Calculated properties

Compound, Method, Remark, ΔE_rxn (species adsorbed separately) [eV]
the reaction CH2C(CH2)CH2O* → CH2C(CH)CH2O* + H* on Ru(10-15), r2SCAN+rVV10//rev-vdW-DF2, not checked against measurements, -0.15